First-principles data

When AlB2-type zirconium diboride (-1% [0001] uniaxial strain) is calculated with MS-PBEl, the density of states within about 0.2 eV of the Fermi level is 0.107 states/eV per atom, the energy relative to the unstrained cell is 1.362 meV/atom and the uniaxial stress, positive in tension is -3.939 GPa.
We ran MS-B86bl on HfPd4Al3 (R-3m) (-3% biaxial strain in the (0001) plane, other dimensions held) and found that its density of states within about 0.2 eV of the Fermi level is 0.473 states/eV per atom.
When CdHg2ZnTe4 (R3m) is calculated with DFT (LDA), the density of states within about 0.2 eV of the Fermi level is 0.489 states/eV per atom.
When TiPtTe$_4$ (P2/m) (at 1 GPa) is calculated with DFT (LDA), the density of states within about 0.2 eV of the Fermi level is 0.634 states/eV per atom.
We ran DFT-r2SCAN on Sn$_4$ZnTe$_5$ (I4) and found that its density of states within about 0.2 eV of the Fermi level is 0.118 states/eV per atom.
When Sc$_3$TaCo$_4$ (P4/mmm) (biaxial ε$_∥$ = +2%, (001) plane) is calculated with DFT-r2SCAN, the density of states within about 0.2 eV of the Fermi level is 0.930 states/eV per atom, the energy relative to the unstrained cell is 8.186 meV/atom and the mean in-plane stress, positive in tension is 4.184 GPa.
We ran DFT-r2SCAN on Y$_4$IrS$_3$ (Cmmm) and found that its density of states within about 0.2 eV of the Fermi level is 0.625 states/eV per atom.
We ran optB88-vdW on Ti$_6$In$_2$O (P-3m1) (P-3m1 symmetry prior to optimization) and found that its density of states within about 0.2 eV of the Fermi level is 1.110 states/eV per atom.
We ran DFT-PBEsol on CrRh2Te4 (C2/m) (-1% biaxial strain in the (100) plane) and found that its density of states within about 0.2 eV of the Fermi level is 0.676 states/eV per atom, its spin polarisation near the Fermi level is -2.87 %, its largest spin moment on one atom is 2.724 μB, its energy relative to the unstrained cell is 1.753 meV/atom and its mean in-plane stress, positive in tension is -1.181 GPa.
When Cu$_8$SnGe (P422) (+0.5% [110] uniaxial strain) is calculated with DFT-PBEsol, the density of states within about 0.2 eV of the Fermi level is 0.271 states/eV per atom, the energy relative to the unstrained cell is 0.091 meV/atom and the uniaxial stress, positive in tension is 0.551 GPa.
We ran DFT-HSE06 on TiNb2Si2 (P4/mbm) (-2.25% biaxial strain in the (001) plane) and found that its density of states within about 0.2 eV of the Fermi level is 0.187 states/eV per atom.
We ran DFT-PBEsol on Ag$_4$NiIn$_3$ (P2/m) (biaxial ε$_∥$ = +2%, (100) plane) and found that its density of states within about 0.2 eV of the Fermi level is 0.335 states/eV per atom, its energy relative to the unstrained cell is 5.195 meV/atom and its mean in-plane stress, positive in tension is 2.292 GPa.